DFT results

1. EuPd2Si2 (100) surface (#139), 4.2 Å thick film: DFT (PBE) calculated bandgap 0.00 eV
2. Au2AgSn (#63): DFT (PBEsol) calculated bandgap 0.00 eV
3. In3Al3AsP5 (#8): HSE06@PBE calculated bandgap 2.23 eV
4. Sn2SiGeO8 (#44): PBE0@PBE calculated bandgap 4.25 eV
5. CdZn2Se3 (10-10) surface (#186), 10.6 Å thick film: DFT (PBEsol) calculated bandgap 1.32 eV
6. Bi2Sb2Se3S3 (#8): HSE06@PBE calculated bandgap 0.69 eV
7. InGa3O6 (#8): PBE0@PBE calculated bandgap 4.31 eV [experiment: (In0.25Ga0.75)2O3 (alloy): band gap = 4.55 eV (film)]
8. ZrHf2O6 (#21): DFT (r2SCAN) calculated bandgap 5.01 eV